Computed values

- zinc-blende cadmium monosulfide: optB88-vdW hole effective mass (harmonic mean over directions) 0.255 m_0; vs experiment: CdS (P63mc): hole mass 0.8 m_e (density-of-states)
- CdZn5S4Te2 [R3]: r2SCAN-L hole effective mass (harmonic mean over directions) 0.371 m_0
- Y₂Sr₂O₅ [P4/mmm, #123]: DFT-LDA (remark: doubtful) hole effective mass (harmonic mean over directions) 1.265 m_0
- C16F8I2 [P21/c], at 6 GPa: r2SCAN+D3(BJ) (remark: doubtful) hole effective mass (harmonic mean over directions) 1.730 m_0
- ordered MgS₀.₆Se₀.₄ [Cm, #8]: DFT-LDA (remark: doubtful) hole effective mass (harmonic mean over directions) 0.852 m_0
- ordered GeS₀.₅Se₀.₅ [Pmn2₁, #31]: DFT-LDA (remark: doubtful: it relaxed to a cell whose proportions differ from the given one's by over 8%) hole effective mass (harmonic mean over directions) 0.233 m_0
- AsInO₃ [Pnma, #62]: DFT (PBEsol) hole effective mass (harmonic mean over directions) 2.211 m_0, modulus of rigidity (Hill average) 55.72 GPa, polycrystalline Young's modulus (Hill) 144.7 GPa, ν_VRH 0.298, longitudinal acoustic velocity (polycrystalline average) 5.529 km/s
- InSH [Pm]: r2SCAN+D4 hole effective mass (harmonic mean over directions) 2.543 m_0
- ordered MoS₀.₂₅Se₀.₇₅Te [Cm, #8]: DFT-LDA hole effective mass (harmonic mean over directions) 1.432 m_0
- ZnLiNaO₂ [P3m1, #156], uniaxial strain ε = -1.2% along [0001]: DFT-LDA hole effective mass (harmonic mean over directions) 0.982 m_0, E_strain 0.700 meV/atom, longitudinal stress in uniaxial tension (+) or compression (−) -1.393 GPa
- AsOFCl₂ [P2₁/c, #14]: r2SCAN+D3(BJ) (remark: doubtful) hole effective mass (harmonic mean over directions) 5.865 m_0
- CF₄ (perfluoromethane) [Cmc2₁, #36], at 2 gigapascals: r2SCAN+rVV10 (remark: doubtful) hole effective mass (harmonic mean over directions) 6.611 m_0
- SnCs₂Cl₅Br [I4mm, #107], cell parameters taken from Cs₂GeCl₅Br: mBEEF (remark: doubtful) hole effective mass (harmonic mean over directions) 1.717 m_0
- FeSbTe [P2₁/c, #14]: DFT (PBEsol) hole effective mass (harmonic mean over directions) 0.693 m_0
- BaAs2O4 [R-3m]: r2SCAN+D3(BJ) hole effective mass (harmonic mean over directions) 0.939 m_0
- CaSb₂O₄ [I4/mmm, #139], cell parameters taken from CaIn₂O₄: r2SCAN meta-GGA (remark: doubtful: two programs disagree under PBEsol) hole effective mass (harmonic mean over directions) 1.890 m_0
- SnBrI [Pnma], on the lattice of SnClI: optB88-vdW hole effective mass (harmonic mean over directions) 0.485 m_0
- Ni₂LiIO₆ [R3, #146]: r2SCAN meta-GGA (remark: doubtful) hole effective mass (harmonic mean over directions) 3.134 m_0
- C₄H₁₀ [P2₁/c, #14], at 3 gigapascals: SCC-DFTB+LJ (tight binding) (remark: doubtful) hole effective mass (harmonic mean over directions) 4.861 m_0
- lithium niobite (LiNbO₂), uniaxial strain ε = -3% along [11̄00]: mTASK hole effective mass (harmonic mean over directions) 0.685 m_0
- C₈H₁₆N₂O₈S₂ [P1̄, #2], uniaxial strain ε = -0.5% along [001]: rVV10 (remark: doubtful) hole effective mass (harmonic mean over directions) 8.146 m_0
- Ga₄Al₂SbPAs₄ [Cm, #8]: PBEsol+D3(BJ) hole effective mass (harmonic mean over directions) 0.138 m_0
- Ga₂Te₂S₃ [C2/m, #12]: optB86b-vdW hole effective mass (harmonic mean over directions) 0.215 m_0
- ordered Mg₀.₅Zn₀.₅Se₀.₈₇₅Te₀.₁₂₅ [P3m1, #156]: DFT-LDA hole effective mass (harmonic mean over directions) 0.407 m_0